DFT results

compound & space group & method & result \\
\hline
Hg2Ge2Sb3As & C2 & PET-OMat-S (machine-learned potential) & VRH shear modulus G 18.41 GPa; Hill-averaged Young's modulus 48.21 GPa; ν$_{VRH}$ 0.310; longitudinal wave speed c$_L$ in a polycrystal 3.192 km/s; transverse acoustic velocity v$_T$ in polycrystalline form 1.676 km/s; Debye temperature from elastic wave velocities 177.2 K \\
Rb2CdF4 & I4/mmm & SevenNet-0 (machine-learned potential) & VRH shear modulus G 15.53 GPa; Hill-averaged Young's modulus 40.49 GPa; second-order elastic constant C$_{11}$ 66.17 GPa; second-order elastic constant C$_{12}$ 16.78 GPa; second-order elastic constant C$_{13}$ 20.82 GPa; second-order elastic constant C$_{33}$ 60.90 GPa \\
cubic Ti$_3$GaC & Pm$\bar{3}$m, no. 221 & PET-OMAD-S (machine-learned potential) & VRH shear modulus G 80.34 GPa; Hill-averaged Young's modulus 203.9 GPa; second-order elastic constant C$_{11}$ 306.2 GPa; second-order elastic constant C$_{12}$ 67.70 GPa; second-order elastic constant C$_{44}$ 61.37 GPa; highest Γ-point phonon frequency of the simulation cell 721.9 1/cm \\
tetragonal CsAgSe & P4/nmm, no. 129 & PET-MAD-S 1.6 (machine-learned potential) & VRH shear modulus G 11.00 GPa; Hill-averaged Young's modulus 28.42 GPa; second-order elastic constant C$_{11}$ 40.54 GPa; second-order elastic constant C$_{12}$ 10.16 GPa; second-order elastic constant C$_{13}$ 17.78 GPa; second-order elastic constant C$_{33}$ 31.78 GPa \\